DFT results

formula; symmetry; method; remark; formation energy referenced to the I41md phases of Ga2S2Se and Ga2Te2Se [meV/atom]
Ga4Te3SSe2; Cm; revTPSS; doubtful: it includes the strain energy of another functional's geometry; 6.678